Simulation summary

According to GGA-PBEsol, the (0 0 1) facet of pyrite-type lead dioxide [Pa-3] (10.8 Å film) (remark: doubtful: the gap is so narrow that the bands may be crossed or inverted) has a calculated E_g^dir of 0.115 eV.
At the HISS+SOC level, the (10-10) facet of rhombohedral InBiSe2 [R-3m] (11.0 Å film) shows an E_vac − E_CBM of 4.44 eV.
According to HSE, the (0 1 0) facet of orthorhombic Ba2Au2Sn [Immm] (12.8 Å film) (remark: doubtful: it includes the strain energy of another functional's geometry) has a surface energy per unit area of 0.43 J/m^2.
According to r²SCAN, orthorhombic ordered PbSnSe0.5Te0.25S1.25 [Immm] (remark: doubtful: the cell and its end members may not have kept one structure) has a mixing enthalpy with respect to Cmmm Pb2Sn2SeTe3 and Cmmm Pb2Sn2SeS3 of 21.21 meV/atom.
At the HSEsol level, P_{S} (site 4 of 4) in monoclinic Zr2CoS4 [Cm] (12.5% P) shows a total spin magnetic moment of the cell of 3.006 μB and a maximum local spin moment of 1.869 μB.
According to r²SCAN, a neutral Zr-on-Rh antisite in ZrRhAs [F-43m] (24-atom cell) (remark: doubtful: the moment doesn't fit the electron count, so bands are partly filled on this k-mesh) has a calculated energy gap between occupied and unoccupied states of 0.000 eV.
According to GGA-PBEsol, the (100) surface of Mg2CdZnSe4 [I-42m] (11.8 Å film) has a surface energy per unit area of 1.06 J/m^2.
According to HSE12s, a neutral Pt vacancy (site 4 of 4) in Ti2Pt9In [P4/mmm] (24-atom cell) has a density of states N(E) averaged over approximately E_F ± 0.4 eV of 0.338 states/eV per atom.
According to GGA-PBEsol, monoclinic Sn2Si5C [Pm] has an average volume per atom of 20.3 Å3/atom.
At the GGA-PBEsol level, V_{Ag}^0 (site 1 of 2) in triclinic AgH2SO5 [P-1] (36-atom cell) shows a total spin magnetic moment of the cell of 1 μB and a maximum local spin moment of 0.359 μB.
According to PET-OMat-S (machine-learned potential), Bi substituting for Zr (12-fold site) in Zr5Te4 [I4/m] (1 in 15) has a substitution energy E_sub of 1.25 eV.
According to rev-vdW-DF2, orthorhombic SrCaMgP2 [Cmc21] has a hole effective mass m_h* harmonically averaged over directions of 0.446 mₑ.
According to SCAN+rVV10, the (1 1 0) facet of cubic Rb2LaOsO6 [Fm-3m] (12.1 Å film) has a work function of 3.75 eV.
According to r²SCAN, the (1 1 0) facet of cubic LiTaIrAl [F-43m] (15.1 Å film) has a work function of 3.71 eV.
According to r²SCAN, monoclinic ordered Cd0.25Zn0.75S0.5Se0.5 [Pm] has a calculated largest gap near E_F of 1.893 eV and a calculated energy gap between occupied and unoccupied states of 1.893 eV.
At the r²SCAN level, Se_{P} (7-fold site) in hexagonal Sc2Ru12P7 [P-6] (1 in 14) shows an a-axis length of 9.312 Å, a cell parameter along the c axis of 3.900 Å, a mean distance between the dopant and its 7 nearest neighbours of 2.472 Å and an atomic volume change ΔΩ/Ω_0 of 0.774 %.
According to HISS, the (100) surface of Cs2CaI4 [I4/mmm] (12.1 Å film) has an IP of 6.51 eV.
According to HSE, monoclinic MgMn2Pd5 [C2/m] has a density of states N(E) averaged over approximately E_F ± 0.4 eV of 0.215 states/eV per atom and a maximum local spin moment of 4.430 μB.
According to LDA, the (1 0 0) facet of tetragonal Ge3Si2C [I-4m2] (5.5 Å film, hydrogen-capped) has an IP of 4.27 eV.
According to LDA, Sc_{Ag}^0 in cubic ScAgZn2 [Fm-3m] (32-atom cell, from the pure elements) (remark: doubtful: it includes the strain energy of another functional's geometry) has a formation enthalpy of -0.03 eV.
According to GGA-PBEsol, Zn_{Co} in tetragonal CoPt3 [I4/mmm] (1 in 8) has a density of states N(E) averaged over approximately E_F ± 0.4 eV of 1.283 states/eV per atom, a spin polarization near E_F of -28.63 %, a total spin magnetic moment of the cell of 19.02 μB and a maximum local spin moment of 1.991 μB.
According to r²SCAN, Ga substituting for Ge (next to 2 Ni and 1 Pt) in Zr2PtNiGe4 [Pm] (1 in 16) has a density of states N(E) averaged over approximately E_F ± 0.4 eV of 0.436 states/eV per atom.
According to GGA-PBEsol, Al_{Ga} in hexagonal Ti6Ga2P [P-62m] (1 in 6) has a substitution energy E_sub of 0.59 eV.
At the HSE level, alpha-GeSe [Pnma] shows a calculated largest gap near E_F of 1.350 eV and a calculated energy gap between occupied and unoccupied states of 1.350 eV. In experiments on it, the band gap is 1.08 eV (indirect).